[r2SCAN+rVV10] In(101)/BAs(111)B: shortest distance across = 2.29 Å, interface dipole = -1.14 eV
[r2SCAN+rVV10] HfN(100)/hexagonal GaN(10-10): shortest distance across = 2.09 Å, interface dipole = -2.55 eV
[r2SCAN+rVV10] Fm-3m Pt(111) on P63/mmc GaS(0001), fit 2: shortest distance across = 2.29 Å, interface dipole = 1.28 eV
[r2SCAN+rVV10] Au(111)/cubic ZnS(111)A: shortest distance across = 2.33 Å, interface dipole = -0.163 eV
[r2SCAN+rVV10] Fm-3m Ir2P(110) on P63mc AlN(11-20): shortest distance across = 2.11 Å, interface dipole = 0.948 eV
[r2SCAN+rVV10] P63/mmc Sc2O2S(0001) on Fd-3m Si(111): shortest distance across = 1.79 Å
[r2SCAN+rVV10] Pbam Y4C5(010) on Fm-3m BaO(100), fit 2: shortest distance across = 2.11 Å, interface dipole = 1.28 eV
[r2SCAN+rVV10] Cu(111)/SrS(100): shortest distance across = 2.40 Å, interface dipole = 2.38 eV